monoclinic V2NiO6 in C2/c by r2SCAN+U => bulk modulus 71 GPa
monoclinic SmLiO2 in P21/c by r2SCAN => bulk modulus 121 GPa
monoclinic GaZn6Rh2 in C2/m by r2SCAN => bulk modulus 135 GPa
orthorhombic WV in Cmmm by r2SCAN => bulk modulus 256 GPa
Mn5Cr3O16 in Cm by r2SCAN+U => bulk modulus 147 GPa
spinel Zr2CuS4 by r2SCAN => bulk modulus 95 GPa
cubic Hf4Sb3 in I-43d by r2SCAN => bulk modulus 115 GPa
Bi2NiGaO6 in R3 by r2SCAN+U => bulk modulus 127 GPa
cubic ScSr2AsO6 in Fm-3m by r2SCAN => bulk modulus 172 GPa
tetragonal Ge5AsTe4 in I4/mmm by r2SCAN+rVV10 => bulk modulus 48 GPa
ZrTa2B6 in P6/mmm by r2SCAN => bulk modulus 291 GPa
tetragonal Al3Co2Ti in P4/mmm by r2SCAN => bulk modulus 148 GPa
orthorhombic SnIn2Ir2RuY3 in Amm2 by r2SCAN => bulk modulus 118 GPa
hexagonal CrZr6Sb2 in P-62m by r2SCAN => bulk modulus 106 GPa
tetragonal Al4GaAu3La2 in P-4m2 by r2SCAN => bulk modulus 99 GPa
cubic Ag5Ca in F-43m by r2SCAN => bulk modulus 77 GPa
PrTmS3 in P21/m by r2SCAN => bulk modulus 83 GPa
cubic SnCuNiY in F-43m by r2SCAN => bulk modulus 110 GPa
orthorhombic ordered In0.5Al0.5N in Pna21 by r2SCAN => bulk modulus 174 GPa
orthorhombic RhPdNiS4 in Imma by r2SCAN => bulk modulus 124 GPa
hexagonal AuTa4C2As in P-6m2 by r2SCAN => bulk modulus 231 GPa
trigonal TaMn2Sr3O9 in P-3m1 by r2SCAN+U => bulk modulus 175 GPa
LaCrTeO6 in P-31c by r2SCAN+U => bulk modulus 147 GPa
rhombohedral InSbO3 in R-3 by r2SCAN+rVV10 => bulk modulus 38 GPa
orthorhombic AgLaBaSe3 in Cmcm by r2SCAN+rVV10 => bulk modulus 46 GPa
rhombohedral ZnGdPO in R-3m by r2SCAN => bulk modulus 106 GPa
Y3RuRh2 in Cmmm by r2SCAN => bulk modulus 118 GPa
tetragonal PtMgSc2 in P4/mmm by r2SCAN => bulk modulus 76 GPa
rhombohedral RhSr4O6 in R-3c by r2SCAN => bulk modulus 105 GPa
Ca2MgNi16 in R3m by r2SCAN => bulk modulus 146 GPa
rhombohedral ZnMnC2O6 in R-3 by r2SCAN+U => bulk modulus 123 GPa
Sr2ZrSnO6 in P21/c by r2SCAN => bulk modulus 163 GPa